Calculated properties

Calculations on Sn$_2$CdZnAs$_3$Sb [P1, no. 1] with PBEsol+D3 (remark: doubtful: it includes the strain energy of another functional's geometry) yield an energy of mixing from Cd2Sn2As3Sb and Zn2Sn2As3Sb in the C2 structure of 2.986 meV/atom.